[r2SCAN+rVV10] bare Cu(111), full inhibitor layer of acetylacetone (enol) (bound by Hacac → C5H7O2* + ½ H2), 1.48 nm² cell, 2.7 molecules per nm²: mean surface-adsorbate O-Cu bond length = 2.13 Å, average Bader partial charge of the largest surface-bound fragment of a molecule = -0.77 e, change in surface dipole moment per simulation cell from the uninhibited surface (positive when its positive end faces outward) = 1.55 e Å